Crystal; Symmetry; System; Theory; Cell volume per atom [Å³/atom]
In3AlO6; R3; R3 order with 50% unlike pairs; GGA-PBEsol; 11.6
IrNiGeSi; No. 6; -; GGA-PBEsol; 13.7